First-principles data

Formula; Space group; Case; Functional; Remark; Result
gas-phase dissociative ionization e⁻ + Ir(MeCp)(chd) → Ir(MeCp)⁺ + chd + 2 e⁻; -; chd: 1,3-cyclohexadiene; PBE0-D3(BJ)//ωB97X-D3(BJ); not checked against measurements; thermochemical onset at 0 K 11.17 eV
Al(CH3CH(CH2)CH3)3Cl/RhAl(110) (Al/Rh termination); -; -; rev-vdW-DF2; -; "shortest interfacial H–Rh bond, adsorbate H to surface Rh 1.90 Å; shortest interfacial Cl–Al bond, adsorbate Cl to surface Al 2.45 Å; largest Al-C bond length inside the adsorbate 2.02 Å; largest C-H bond length inside the adsorbate 1.16 Å; longest C–C bond in the adsorbed species 1.54 Å; intramolecular Al–Cl bond length of the adsorbed species 2.38 Å"
HNEtMe adsorbed on bare W(110); -; not dissociated, surface concentration 0.88E14 cm-2; rev-vdW-DF2; the same calculation in r2SCAN+rVV10 missed its lab check; adsorption energy, negative when adsorption is favourable -1.40 eV
abstraction reaction ZnCl2 + H → ZnCl + HCl in the gas phase; -; -; transition-state theory with Eckart tunneling on ωB97M-V//ωB97X-D3(BJ); -; "log10(k_∞/k_coll) at 100 °C -5.3; log10(k_∞/k_coll) at 200 °C -4.4; log10(k_∞/k_coll) at 300 °C -3.8; log10(k_∞/k_coll) at 400 °C -3.4"
dissociation of adsorbed CO2 into adsorbed CO and adsorbed O on the Ru/Si-terminated (110) surface of CsCl-type RuSi; -; -; harmonic transition-state theory on r2SCAN+rVV10//rev-vdW-DF2; the same calculation in rev-vdW-DF2 missed its lab check on barriers; "log10 of the forward rate coefficient in s⁻¹ at 200 °C 8.3; log10 of the forward rate coefficient in s⁻¹ at 300 °C 8.7; log10 of the forward rate coefficient in s⁻¹ at 400 °C 8.9; log10 of the reverse rate constant in s⁻¹ at 300 °C, per site at unit coverages -0.2; log₁₀ of the surface reaction probability per collision from the gas phase at 300 °C -3.3"
clean Cu(111); -; "surface Cu atom (bonded to 9 Cu, and to Cl and Mo of the adsorbate; level with the adsorbate-free surface's top heavy atom; one of 2 alike) beside reacted MoOCl4 (split into Cl3MoO (on Cu) and Cl (on Cu)), adsorbate coverage of 1.14 per nm²"; r2SCAN on r2SCAN+rVV10 geometries; other products may be lower; "Bader charge on Cu in the ground state 0.14 e; Bader charge on Cu in the core-hole state, including the charge of the hole 0.65 e; initial-state ΔBE(Cu 2p3/2) range across like atoms (max − min) 0.22 eV"
amorphous indium gallium zinc oxide (In:Ga:Zn = 1:1:4 in atomic ratio) with interstitial hydrogen; -; Δμ = 0 relative to ½H2, E_F = CBM, sample 6 with 156 atoms; DD-PBE0; "a learned potential made the glass; not checked against measurements"; "formation energy of the most favorable site in the +1 charge state -0.63 eV; formation energy at the energetically preferred site for net charge -1, taking only the hydride form for the -1 state 0.25 eV; formation energy at the energetically preferred site for a hydroxyl beside a pair of trapped electrons, net charge -1 0.09 eV"
the bcc Mo(110) / 7 atomic planes of N-terminated rock-salt TiN(111) / bcc Mo(110) junction; -; listed from the bottom up, matched at 10:9:10 surface cells, strained by up to 0.9%, close-packed rows parallel; r2SCAN; "this method missed its lab check; an idealized interface"; adhesion energy per unit area at the upper Mo/TiN interface 4.63 J/m^2
polar orthorhombic (Pca21) HfO2 with Si on 3.12% of the cation sites; -; stress-free, one quasi-random Hf31SiO64 cell, single domain, axis 1 the long one and 3 along the polarization as counted from fluorite; LDA; not checked against measurements; "elastic stiffness C11 388 GPa; elastic stiffness C22 405 GPa; elastic stiffness C33 402 GPa; elastic stiffness C23 142 GPa; elastic stiffness C13 126 GPa; elastic stiffness C12 152 GPa"
clean Ge(001)-2×1, strained by −3.0% in its plane; -; reaction GeH4(g) → GeH3* + H* (dissociative adsorption) at the two atoms of one dimer (bare Ge and bare Ge), 2.41 nm² cell; RPBE//r2SCAN+rVV10; r2SCAN+rVV10 missed its lab check on barriers; "activation energy from the adsorbed state 0.76 eV; apparent activation energy (TS relative to the separated reactants) 0.83 eV; backward reaction barrier 1.74 eV; overall energy barrier (largest rise from any state to a later one) 0.83 eV"
monoclinic hafnium dioxide; P2_1/c; fluorine-titanium pair (F_i–Ti_Hf), minimum-energy configuration at every charge state; HSE06; "the supercell may bias an open shell's anisotropy; not checked against measurements"; "slope of defect formation energy vs. (001) biaxial tensile strain, charge state -2, Fermi level at VBM -24 meV/%; slope of defect formation energy vs. tensile strain, uniaxial stress along [100], charge -2, Fermi level at the valence band edge -29 meV/%"
amorphous Si2N2O surface terminated with 1.7 NH2, 3.4 OH and 3.4 NH groups per nm²; -; reaction O-H* + HfCl4 → O-HfCl3* + HCl, cell footprint 1.18 nm²; HSE06-D3(BJ)//r2SCAN+rVV10; "not checked against measurements; its edge-sharing tetrahedra may be unusually reactive; one patch of a glass that a learned potential made; the adsorbed by-product has given its proton to another atom; the slab has a lower form"; "E(adsorbed products) − E(separated reactants) -1.27 eV; energy of desorption of the volatile product 0.73 eV"
gaseous InMe(NH2); -; name: amido(methyl)indium; binary-encounter-Bethe (BEB) theory on Hartree-Fock orbitals with an ωB97M-V threshold; not checked against measurements; "total cross section for ionization by electron impact at 8 eV 0.117 Å²; total cross section for ionization by electron impact at 10 eV 0.482 Å²; total cross section for ionization by electron impact at 12 eV 1.15 Å²; total cross section for ionization by electron impact at 15 eV 2.20 Å²; total cross section for ionization by electron impact at 20 eV 4.32 Å²; total cross section for ionization by electron impact at 30 eV 7.06 Å²"
gaseous TiI2⁻; -; quartet, anion of: titanium diiodide; ωB97M-V//ωB97X-D3(BJ); a ground state's spin is unsure; doublet–quartet electronic energy gap (E_D − E_Q) 0.09 eV
PtAl; P213; free-standing 1.72 nm thick (110) film, 30 atomic layers, both faces Al-terminated and cut 0.65 Å above the next Al/Pt layer, 300 K, current along [001], by projection on atomic spheres; r2SCAN; -; "layer-resolved ballistic conductance fraction (layer 7 from the top, Al plane) 0.6 %; G_layer/G_total (ballistic, layer 8 from the top, Al/Pt) 4.5 %; layer-resolved ballistic conductance fraction (layer 9 from the top, Pt plane) 4.4 %; layer-resolved ballistic conductance fraction (layer 10 from the top, Pt plane) 4.1 %; G_layer/G_total (ballistic, layer 11 from the top, Al/Pt) 4.1 %; layer-resolved ballistic conductance fraction (layer 12 from the top, Al plane) 0.4 %"
isolated neutral Si–Ta atom pair; -; head-on impact, CM-frame energies, lowest electronic state obtained; scalar-relativistic PBE0; not checked against measurements; "r_min(E = 300 eV) 0.792 Å; r_min(E = 1000 eV) 0.560 Å; r_min(E = 3000 eV) 0.3913 Å"
amorphous oxide with a metal composition of In:Ga:Zn = 1:2:1; -; "O atom (bonded to 2 In, 1 Ga and 1 Zn; to 1 In, 1 Ga and 1 Zn without the defect; 2.54 Å from the defect) at an O vacancy (charge 0; the missing O was bonded to 1 In, 2 Ga and 1 Zn; nearest metals Ga at 1.6 Å, In at 1.6 Å, Zn at 1.9 Å, Ga at 3.2 Å and Ga at 3.2 Å)"; r2SCAN; "not checked against measurements; a learned potential made the glass; includes a lasting rearrangement of the glass; with the core hole its sign may differ"; "O 1s XPS binding energy shift (initial-state approximation) referenced to the mean of all O sites in the defect-free film -0.18 eV; initial-state O 1s core-level binding energy shift relative to the same atom in the defect-free structure 0.38 eV"
N2* → 2 N* on F-precovered Ir(211) (11.0 F/nm²); -; 1.09 nm² of surface per periodic cell; harmonic transition-state theory on optB88-vdW//rev-vdW-DF2; "the same calculation in rev-vdW-DF2 missed its lab check on clean surfaces' barriers; the barrier may be too high, as the path starts above the reactants' lowest state; the layer rearranges into a higher form than its reference, and a lower one may exist"; log10 of the reactive sticking coefficient at 300 °C, neglecting site blocking by the layer -22.9
3R-molybdenum(IV) sulfide; R3m; tungsten interstitial, atoms exchanged with reservoirs of the pure elements; rev-vdW-DF2 with HSE06 band edges; "a lower state may be missing; not checked against measurements"; "energy of defect formation with the Fermi level at the gap centre 3.93 eV; most stable charge state with the Fermi level at midgap 1 e"
Al2O3 film on the Si(001) substrate; -; "Si atom (bonded to 1 H at 1.48 Å, 1 O at 1.66 Å and 2 Si at 2.33 Å; 0.7 Å into the Si from the interface) in a stack"; HSE06 ΔSCF; "atoms' shifts narrowly missed their lab check; one small model of the interface; the frozen core made Si's shifts 12% too large in test molecules"; Si 2p core-level shift with respect to the mean binding energy in the silicon interior 0.84 eV
the gas-phase reaction SiF3(NC4H8) → SiF3 + NC4H8; -; NC4H8: pyrrolidino; a collision-limit estimate on r2SCAN-D4//PBE0-D3(BJ); not checked against measurements; "log10 of an upper bound on the high-pressure rate constant in s⁻¹ at 200 °C -25.0; log10 of an upper bound on the high-pressure rate constant in s⁻¹ at 300 °C -17.2; log10 of an upper bound on the high-pressure rate constant in s⁻¹ at 400 °C -11.8"
amorphous In-Ga-Zn oxide (In:Ga:Zn = 4:2:3); -; In atom (bonded to 6 O at 2.08 to 2.24 Å), defect-free, quenched sample 5; r2SCAN; "such values missed their lab check, which had only other elements; a learned potential made the glass"; "¹¹⁵In quadrupolar coupling constant C_Q -230 MHz; electric-field-gradient (EFG) asymmetry η 0.42"
polar orthorhombic (Pca21) Hf0.5Zr0.5O2 with Sc on 12.5% of the cation sites and Ta on 12.5% of the cation sites; -; stress-free, one quasi-random Hf12Zr12Sc4Ta4O64 cell, single domain, axis 1 the long one and 3 along the polarization as counted from fluorite; r2SCAN+rVV10; not checked against measurements; "elastic stiffness C44 91 GPa; elastic stiffness C55 91 GPa; elastic stiffness C66 131 GPa"
aluminium nitride; -; arsenic incorporated on the aluminum sublattice, charge -1, spin 1/2, about Cs symmetry, nucleus: Al with 4 N at 1.87 to 1.88 Å, 3.2 Å from the atom with the most spin, mean of 2 alike; HSE06; "this charge is never the stable one; the isotropic part lacks core polarization"; "smallest-magnitude principal value of the ²⁷Al hyperfine tensor 4.56 MHz; principal ²⁷Al hyperfine coupling of second-largest magnitude 4.80 MHz; largest-magnitude principal component of A(²⁷Al) 6.44 MHz"